DFT results

Q: What does LC-ωPBE-D3(BJ)/SMD//B3LYP-D4 give for the aqueous cleavage of the Si-N bond of Si(NH2)2F-NHSiH3 (a cluster model of silicon nitride) by HF2⁻ with NH4⁺ (3 further explicit waters, etchant at 1 mol/L, its parts already together, associative path) (remark: this method missed its lab check)?
A: The free energy of the product complex with respect to the isolated reactants at 25 °C is -98.5 kJ mol⁻¹.

Task: estimate the PBE0-D3(BJ)/SMD//B3LYP-D4 result for the aqueous cleavage of the Si-N bond of Si(OH)3-NHSiH3 (a cluster model of silicon nitride) by OH⁻ (3 further explicit waters, etchant at 1 mol/L, associative path) (remark: this method missed its lab check).
Answer: free energy of the product complex with respect to the isolated reactants at 25 °C -37.0 kJ mol⁻¹